First-principles data

We ran r²SCAN molecular dynamics on the recoil ejection of SiH from the surface of surface formed when 5.1 H atoms per nm² are added to clean Si(100) with p(2×2) dimer buckling (kick along the outward normal to the group SiH as a whole, which has 3 Si-Si bonds to the surface and whose Si lies 1.39 Å below the highest atom, 1.18 nm² cell at 0 K, one trajectory after a recoil of 9.696 eV) and found that its change in SiH height from 0 to 6.84 fs is 0.54 Å, its change in SiH height from 0 to 14.16 fs is 1.05 Å, its change in SiH height from 0 to 22.79 fs is 1.56 Å, its change in SiH height from 0 to 32.39 fs is 2.02 Å, its change in SiH height from 0 to 44.21 fs is 2.51 Å and its change in SiH height from 0 to 58.69 fs is 3.01 Å.
We ran r²SCAN+rVV10 on wurtzite GaN with Mg on 16.7% of the cation sites and Ti on 16.7% of the cation sites ((0001) film at -2% biaxial strain, one quasi-random Ga32Mg8Ti8N48 cell, single domain) and found that its frozen-ion piezoelectric constant e33 is -0.98 C/m2, its internal-strain contribution to the piezoelectric constant e33 is 1.72 C/m2 and its frozen-ion elastic constant C33 is 431 GPa.
We ran transition-state theory on rev-vdW-DF2//r²SCAN+rVV10 on the reaction [C6H5N]H* + RuCp2 → [C6H5N]Ru(C5H5)* + CpH (RuCp2 = bis(cyclopentadienyl)ruthenium) at a full inhibitor layer of aniline (bound by aniline → C6H6N* + ½ H2; 1.9 per nm²) on bare Ru(0001) surface (1.57 nm² cell, gas at 10 Pa) (remark: not checked against measurements; with estimated vibrations) and found that its log10 of the first-order rate constant for reaction of the adsorbed species, in s⁻¹, at 250 °C is -9.5.
We ran G₀W₀@r²SCAN + r²SCAN relaxation energies on a Gd-on-Si substitution in α-quartz silica (P3221) (remark: a charge may not be stable; an unsure finite-size correction; the carriers may be the host's own; the host's gap may be too narrow; the carriers probably lie mostly on the host's atoms; not converged with the cell's size; not checked against measurements; 4f levels left out) and found that its (3+/2+) defect level above the top of the valence band is 1.40 eV.
When an In atom (bonded to 5 O and 1 H; to 6 O without the defect; 1.95 Å from the defect) at an O vacancy holding one H (charge +1; as H on metal; the missing O was bonded to 2 In and 1 Ga; nearest metals In at 2.1 Å, In at 2.2 Å, Ga at 2.9 Å, Zn at 3.8 Å and Zn at 4.1 Å) in low-density amorphous structure of InGaZnO4 at 5.53 grams per cubic centimetre is calculated with r2SCAN meta-GGA (remark: not checked against measurements; a learned potential made the glass; without the cell's charged background, about 0.2 eV higher per unit of positive charge; with the core hole its sign may differ), the In 1s binding energy shift without final-state effects, relative to the In average in the defect-free film is 0.14 eV and the defect-induced initial-state shift in the In 1s binding energy of the same atom is 0.19 eV.
We ran ωB97M-V//ωB97X-D3(BJ) on gaseous B(SMe)3 (name: tris(methanethiolato)borane) (remark: not checked against measurements) and found that its vertical IE is 8.79 eV and its AIE is 8.67 eV.
We ran r²SCAN-D4/SMD//B3LYP-D4 on Ge–Si bond cleavage by aqueous OH⁻ in Ge(OSiH3)3-SiH3 (a cluster model of SiGe beneath its native oxide) (3 further explicit waters, etchant at 1 mol/L, associative path) (remark: this method missed its lab check; the change with temperature is unreliable; ωB97M-V's barriers for Ge and SiGe are far above those from measured etch rates) and found that its log10 of the Eyring rate constant per bond (s⁻¹) at 80 °C and 1 M etchant is -3.2.
We ran PBE0-D3(BJ)/SMD//B3LYP-D4 with no outer waters on the aqueous conversion of [Si(C7H5O3)(OH)3] (tetrahedral, singlet, ligand bound by 1 carboxyl O, protonated at phenolic O) to [Si(C7H4O3)(OH)2] (tetrahedral, singlet, ligand bound by 1 carboxyl O and 1 phenolic O) (balanced by liquid water; ligand, in any protonation state: salicylate) (remark: not checked against measurements) and found that its ΔG° at 25 °C is 11.0 kJ mol⁻¹.
When S-atom loss on electron ionization of gaseous WSF4 (products: WF4⁺ + S + 2 e⁻) is calculated with CCSD(T)//ωB97X-D3(BJ) (remark: not checked against measurements), the thermochemical threshold E_th(0 K) is 13.95 eV.
When a free-standing 1.83 nm thick (100) film of Nb (Im-3m) (11 atomic layers, 300 K, current along [011]) is calculated with PBEsol on rescaled r²SCAN geometries (remark: not checked against measurements), the ballistic Landauer conductance per width is 26.2 G₀/nm, the G_ballistic/A is 1.13 ×10¹⁵ S/m², the bulk-normalized ballistic conductance per area is 0.588 and the fraction of bulk conductivity at the same constant scattering time is 0.494.
When AlH3(N(CH3)3) adsorbed on Al/Ni-terminated NiAl(110) precovered with 3.7 (Cp) per nm² (1.64 nm² cell) is calculated with rev-vdW-DF2, the closest Al(ads)–Ni(surf) contact is 2.62 Å, the shortest Al-Al bond length at the adsorbate/surface interface is 2.82 Å, the closest H(ads)–Ni(surf) contact is 1.60 Å, the d(Al–N) in the adsorbate is 2.13 Å, the largest C-N bond length inside the adsorbate is 1.49 Å and the largest Al-H bond length inside the adsorbate is 1.71 Å.
We ran r²SCAN+rVV10 on polar orthorhombic (Pca21) HfO2 with Er on 12.5% of the cation sites and compensating vacancies on 3.12% of the O sites (stress-free, one quasi-random Hf28Er4O62 cell) (remark: not checked against measurements) and found that its mean electronic dielectric constant is 4.60.
We ran DFT (PBEsol) on HfO2:Si,Ce (6.25 and 6.25 cat%, respectively) in the monoclinic P21/c phase (stress-free, one quasi-random Hf28Si2Ce2O64 cell) (remark: not checked against measurements) and found that its computed electronic band gap (counting any defect levels) is 2.1 eV.
When a free pair of neutral helium and aluminum atoms (lowest electronic state found, head-on collision, by centre-of-mass energy) is calculated with scalar-relativistic ωB97M-V (remark: not checked against measurements), the closest-approach distance at 1000 eV is 0.1589 Å and the closest-approach distance at 3000 eV is 0.0784 Å.
When TaF5(ad) + Al(N(CH3)2)2(ad) → TaF4(ad) + Al(N(CH3)2)2F(ad) on Al3Ta(110) (Al-terminated) is calculated with harmonic transition-state theory on RPBE//rev-vdW-DF2, the log10(k_f/s⁻¹) at 200 °C, per site at unit coverages is 10.2, the log10(k_f/s⁻¹) at 300 °C, per site at unit coverages is 10.6, the log10(k_f/s⁻¹) at 400 °C, per site at unit coverages is 10.9 and the log10 of the reverse reaction rate per site in s⁻¹ at unit coverages and 300 °C is 2.8.
When Si–O bond cleavage in the silicon oxynitride cluster model Si(NHSiH3)2(OH)-OSiH3 by H3PO4 in aqueous solution (3 further explicit waters, etchant at 1 mol/L, an alternative to the lowest path found, associative path) is calculated with r²SCAN-D4/SMD//B3LYP-D4 (remark: this method missed its lab check), the Gibbs free energy barrier at 25 °C (largest rise from the reactants or any preceding minimum) is 62.7 kJ mol⁻¹.
When the gas-phase reaction [PbCl2]2 → 2 PbCl2 is calculated with ωB97M(2)//PBE0-D3(BJ) (remark: not checked against measurements), the ΔH_diss(298 K) is 128.6 kJ mol⁻¹.
We ran ωB97M(2)//PBE0-D3(BJ) on the gas-phase reaction Hf(NMe2)(OiPr)3 → Hf(OiPr)3 + NMe2 (remark: not checked against measurements) and found that its BDE_298 is 381.4 kJ mol⁻¹.
We ran HSE06 + Boltzmann transport with a constant mean free path on Pb3La5As (P63/mcm) (r2SCAN structure) (remark: not checked against measurements; its Fermi surface is small, so slight doping could change this greatly; this method found a gap on its coarse mesh, which may be false) and found that its transverse orbital magnetoresistance ratio averaged over three axes for field times mean free path of 100 T nm is 10 %, its transverse orbital magnetoresistance ratio averaged over three axes for field times mean free path of 1000 T nm is 320 %, its longitudinal orbital magnetoresistance Δρ/ρ at Bℓ = 100 T nm, averaged over three axes is 2.8 % and its longitudinal orbital magnetoresistance Δρ/ρ at Bℓ = 1000 T nm, averaged over three axes is 19 %.
When a slab model of the tetragonal HfO2 (110) surface (P42/nmc, free-standing, 4 cation layers) (indexed on a 3.6 × 3.6 × 5.2 Å cell, bare, held to its symmetry) is calculated with PBEsol on r²SCAN+rVV10 geometries (remark: not checked against measurements; keeps its phase only while its symmetry is held), the specific surface energy (mean of both faces) is 2.1 J/m^2, the relative energy with the bulk monoclinic (P21/c) phase set to zero is 1006.1 meV per cation and the absolute vacuum-level difference between the two surfaces is 0.00 eV.
When P42/nmc tetragonal ZrO2, Gd on 6.25% of cation sites, compensating O vacancies on 1.56% of O sites (stress-free, one quasi-random Zr30Gd2O63 cell) is calculated with r2SCAN meta-GGA (remark: not checked against measurements), the mean electronic dielectric constant is 5.02.
When DMAC (AlMe2Cl) on bare Co(0001) (coverage 1.19 per nm², reacted: split into AlCH3 (on Co), CH3 (on Co) and Cl (on Co), 1 Al-C and 1 Al-Cl bonds opened) is calculated with vdW-DF2 (remark: the same calculation in r2SCAN+rVV10 missed its lab check; counts from the monomer, though the vapour can be largely dimers; other products may be lower), the reactive adsorption energy E_ads vs. gas-phase adsorbate (more negative = stronger binding) is -0.57 eV.
When monoclinic β-Ga2O3 (C2/m) with 8.33% of the Ga atoms replaced by Mo (3.2×10²¹ cm⁻³) (periodic array of neutral dopants, site beside 6 O, at the undoped r2SCAN lattice) is calculated with r2SCAN meta-GGA (remark: not checked against measurements), the mean normal strain (ε_xx + ε_yy + ε_zz)/3 on freeing the cell is 0.765 %, the lattice strain along a if the cell were freed is 0.791 %, the lattice strain along b if the cell were freed is 1.027 %, the lattice strain normal to a and b if the cell were freed is 0.477 %, the doping-induced linear strain coefficient β (ε = βN) is 2.41 Å3 and the computed shift in band-gap energy when only the dopants' lattice strain is included is -0.178 eV.
When hydrogen interstitial (H_i) in amorphous In-Zn oxide with In:Zn = 1:3 (153-atom sample no. 2) is calculated with DD-PBE0 + transition-state theory with r²SCAN prefactors (remark: a learned potential made the glass; the activation energy is too high, to judge by measurements), the log10 of the defect diffusion coefficient in cm²/s for charge state +1 at 100 °C is -21.0, the log10 of the defect diffusion coefficient in cm²/s for charge state +1 at 200 °C is -16.6, the log10 of the defect diffusion coefficient in cm²/s for charge state +1 at 300 °C is -13.8 and the log10 of the defect diffusion coefficient in cm²/s for charge state +1 at 400 °C is -11.8.